When Sr2TiMoO6 (I4/m, tetragonal) is calculated with r2SCAN+U, the highest magnetic moment on any atom is 1.02 μ_B, the J$_s$ is 0.00 T and the energetic preference for ferromagnetism over the lowest-lying alternative ordering is -51 meV per magnetic atom. When the Nd-Ni-Pd-Sn compound Nd$_3$NiPd$_2$Sn$_3$ (#189) is calculated with DFT (PBE), the formation energy per atom is -0.82 eV per atom. We ran PBEsol+DMFT at 600 K with a fixed double counting on FeTiCl$_4$ (iron titanium chloride) (#12) (double counting: fixed, kelvin: 600) and found that its smaller of the magnetic-ion shares of the valence and conduction band edge states in DMFT, taken as 0 when no gap exists or a wide band sets it is 70 %. When LaAuAs$_2$ (lanthanum gold arsenide) (#11) is calculated with r2SCAN meta-GGA, the formation energy per atom is -0.94 eV per atom. When Ca(OH)Cl·5H$_2$O (#5) is calculated with r2SCAN+D3, the mean atomic volume is 8.0 A^3/atom. We ran r2SCAN+rVV10 on F$_6$H$_2$NaO$_6$P$_3$ (#60) and found that its magnetic moment is 0.00 μ_B/atom. We ran r2SCAN+rVV10 on ordered K$_{2.5}$Na$_{0.5}$P (#156) and found that its formation energy per atom is -0.35 eV per atom. When Mn2PtO6 (C2/m) is calculated with r2SCAN meta-GGA (remark: the magnetic order is undecided), the magnetic moment is 0.00 μ_B/atom. We ran r2SCAN meta-GGA on C$_3$N$_2$Si$_4$Zn (#36) and found that its formation energy per atom is -0.54 eV per atom. When Cu$_2$BeS$_2$ (copper beryllium sulfide) (#21) is calculated with HSE06 hybrid DFT, the calculated band gap E$_g$ is 1.50 eV. We ran r2SCAN meta-GGA on NaCa$_4$As$_3$ (sodium calcium arsenide) (#1) (gap: HSE06, wavelength: 589, thickness: 500) and found that its calculated E$_P$ at the smallest direct gap is 1.44 eV. When Li$_2$Mn$_3$Te$_4$ (lithium manganese telluride) (#121) is calculated with HSE06 hybrid DFT, the highest magnetic moment on any atom is 4.51 μ_B, the J$_s$ is 0.22 T and the energetic preference for ferromagnetism over the lowest-lying alternative ordering is -146 meV per magnetic atom. When BaSr$_2$Sb$_2$ (barium strontium antimonide) (#164) is calculated with DFT (PBE), the formation energy per atom is -1.05 eV per atom. We ran r2SCAN+U on Na$_2$La$_2$V$_3$O$_{10}$ (sodium lanthanum vanadium oxide) (#139) and found that its highest magnetic moment on any atom is 0.74 μ_B, its J$_s$ is 0.00 T and its energetic preference for ferromagnetism over the lowest-lying alternative ordering is -55 meV per magnetic atom. When β-BrNZr is calculated with r2SCAN+D3, the E$_{exfol}$ is 18.0 meV/Å^2. When K11Cd2Sb5 (P-1) is calculated with r2SCAN+rVV10, the modulus of elasticity in shear is 10 GPa and the tensile modulus is 26 GPa. We ran GW (G₀W₀@r2SCAN) on NaReO$_4$ (sodium rhenium oxide) (#63) (start: r²SCAN) and found that its calculated band gap E$_g$ is 7.72 eV. We ran r2SCAN+U on NaTl2MnF6 (I4/mmm) and found that its formation energy per atom is -2.55 eV per atom. We ran r2SCAN meta-GGA on the Y-Ni-Cu-Al compound Y$_3$Ni$_2$CuAl$_3$ (#189) and found that its magnetic moment is 0.00 μ_B/atom. When Zr$_3$FeB$_5$ (zirconium iron boride) (#38) is calculated with DFT (PBE), the magnetic moment is 0.00 μ_B/atom. When RbNbF6 (R-3) is calculated with r2SCAN meta-GGA, the density is 3.76 g cm⁻³, the energy relative to competing phases is -53 meV atom⁻¹ and the atomisation energy per atom is 4.97 eV per atom. We ran r2SCAN+rVV10 on BrCl$_2$Sb (#62) and found that its mean atomic volume is 29.8 A^3/atom. We ran r2SCAN meta-GGA on BaLuCuS$_3$ (barium lutetium copper sulfide) (#63) and found that its formation energy per atom is -1.96 eV per atom. We ran r2SCAN+rVV10 on K3As (P63/mmc) and found that its magnetic moment is 0.00 μ_B/atom.